First-principles data

Crystal & Symmetry & Case & Functional & Remark & WF [eV] \\
\hline
TlMg2(10-10) slab & P-62m & 7.0 Å film & PBEsol & - & 3.90 \\
SnPb5S6(010) slab & C2/m & 6.2 Å film & HSE06 & doubtful & 3.78 \\
Mg4Ca3(110) slab & I4/mmm & 7.9 Å film & r2SCAN & - & 3.18 \\
B2 IrSc(110) slab & - & 6.8 Å film & SCAN+rVV10 & - & 4.46 \\
Mo6Ti(100) slab & Fmmm & 7.8 Å film & LDA & - & 4.27 \\
Zn2AgSc4Mg(11-20) slab & R-3m & 4.8 Å film & PBEsol & - & 3.82 \\
Ti4HfC5(110) slab & I4/mmm & 8.7 Å film & r²SCAN+rVV10 & - & 4.39 \\
Fe3Zr2Si(10-10) slab & P63/mmc & 12.8 Å film & r²SCAN+rVV10 & - & 3.97 \\
Cu2CeSi2(100) slab & I4/mmm & 8.1 Å film & LDA & - & 4.13 \\
SnPd4Sc2Mg(11-20) slab & R-3m & 9.1 Å film & PBEsol & - & 3.97 \\
PtCo2Ir(11-20) slab & R-3m & 5.3 Å film & HSE06 & - & 4.55 \\
BiLa6Se5(010) slab & C2/m & 19.5 Å film & r2SCAN & - & 2.18 \\
BiRhSe(001) slab & P213 & 6.3 Å film & MS1 & - & 4.35 \\
NiTaGe(100) slab & Pnma & 9.3 Å film & N12 & - & 4.51 \\
TiAlV2C4 & C2/m & (010) surface, 5.9 Å film & PBEsol & - & 4.30 \\
Sn4Pt2Mn(10-11) slab & R-3m & 11.1 Å film & HSE06 & - & 4.27 \\
WYO4(010) slab & C2/c & 5.5 Å film & r2SCAN & doubtful: the cell's symmetry or starting geometry may have kept it from a lower structure & 3.32 \\
Pt2TaSi3 & - & (010) thin film, about 9 Å thick (on the ordered crystal's own axes) & PBEsol & - & 4.12 \\
SnCoHf2(100) slab & P21/m & 5.4 Å film & optB88-vdW & - & 4.12 \\
Zn4La(100) slab & Cmcm & 12.5 Å film & PBEsol & - & 3.83 \\
Sn3RuLa(100) slab & I4mm & 9.5 Å film & PBEsol & - & 4.19 \\
V3W5 & P4/mmm & (110) surface, 10.9 Å film & HISS & - & 5.11 \\
In3Ag(11-20) slab & P-6m2 & 8.1 Å film & HSE06 & doubtful: the cells may differ in a second way, such as a distortion that only some of them made, so their differences needn't come from the stated change & 3.95 \\
CoNbGe(010) slab & Pnma & 3.7 Å film & PBEsol & - & 4.62 \\
NiAs-type TiSe(11-20) slab & - & 5.0 Å film & v2-sregTM & - & 3.95 \\
Sn2Ti2ZrS10 & - & Bi incorporated on the S sublattice (Bi_S) (next to 3 Ti) in a sheet, 1 in 30 & HSE06 & doubtful & 5.47 \\
In2Sc3Mg(10-10) slab & P-3m1 & 12.9 Å film & HISS & - & 3.59 \\
VMo & Fd-3m & (001) surface, 10.6 Å film & LDA+SOC & - & 4.03 \\
NbIr4Al5 & P4/mmm & (110) surface, 8.4 Å film & MS-B86bl & - & 4.75 \\
SnInCu6(11-20) slab & P-6m2 & 10.9 Å film & r2SCAN & - & 4.28 \\
Ni3Au2CuSn6 & P-3m1 & (10-10) surface, 10.6 Å film & HSE06 & - & 4.43 \\
Ru6Pt & R-3m & (10-11) surface, 9.3 Å film & r²SCAN+SOC & - & 4.69 \\